First-principles data

Compound, System, Functional, Remark, Stable charge q for EV ≤ EF ≤ EC of Si [e]
an O dangling bond (backed by one Si) with F in place of the O near the interface of SiO2 on Si(001), 4.0 Å into the amorphous SiO2 from interface 1, HISS, one site in one model; shallow levels aren't counted, 0.00